Computed values

LAK run on ordered Si0.5Ge1.5COS (P1, #1) (remark: doubtful: it includes the strain energy of another functional's geometry) finished: excess enthalpy over a mechanical mixture of Cc Ge2COS and Cc Si2COS = -10.98 meV per atom